{"formula": "AlGaSc", "case": "(001) thin film, about 8 Å thick, orientation given in the ordered crystal's axes, with germanium in place of the outermost gallium", "xc": "PBEsol+SOC", "remark": "doubtful", "density of states within about 0.2 eV of the Fermi level [states/eV per atom]": 0.668}
{"formula": "IrSb", "sg": "P6_3/mmc, No. 194", "case": "(11-20) facet, thickness t = 12.0 Å", "xc": "optPBE-vdW", "work function [eV]": 5.0}
{"formula": "Ir4BaSi4", "sg": "I4/m, No. 87", "case": "(001) facet, thickness t = 6.1 Å", "xc": "HSE06", "work function [eV]": 4.4}
{"formula": "VHf2Te6", "sg": "C2/m, No. 12", "case": "2D form, 2-layer stack", "xc": "r2SCAN+D3(BJ)", "calculated band gap [eV]": 0.0}
{"formula": "CuY2Te", "case": "(010) thin film, thickness ≈ 11 Å, indices referred to the ordered cell", "xc": "HSE06", "density of states within about 0.2 eV of the Fermi level [states/eV per atom]": 0.471}
{"formula": "Zn7Pd2Zr3", "sg": "C2/m, No. 12", "xc": "r2SCAN-L", "density of states within about 0.4 eV of the Fermi level [states/eV per atom]": 0.832}
{"formula": "FeZr6As2", "sg": "P-62m, No. 189", "case": "Pb_As center, 1-in-6 replacement", "xc": "LAK", "density of states within about 0.4 eV of the Fermi level [states/eV per atom]": 0.865}
{"formula": "In2Ti4Hf2C", "sg": "I4/mmm, No. 139", "case": "(101) facet, thickness t = 19.6 Å", "xc": "LDA", "work function [eV]": 4.2}
{"formula": "In3CuCa3Si2", "sg": "P31m, No. 157", "case": "neutral Va_Si center, 27 atoms per supercell, pure elements as reference", "xc": "LDA", "remark": "doubtful: it includes the strain energy of another functional's geometry", "formation energy [eV]": 0.9}
{"formula": "Mg2CdSc6In3", "sg": "C2/m", "xc": "PET-MAD-S 1.6 (machine-learned potential)", "volume [Å³/atom]": 22}
{"formula": "TaVAl6", "sg": "P4/mmm", "case": "Hf substituting for Ta, 1 in 4", "xc": "HSE06", "density of states within about 0.4 eV of the Fermi level [states/eV per atom]": 0.158}
{"formula": "AlHf", "case": "(110) thin film, t ≈ 12 Å, outermost Hf atoms replaced with Ta", "xc": "LDA", "density of states within about 0.2 eV of the Fermi level [states/eV per atom]": 0.708}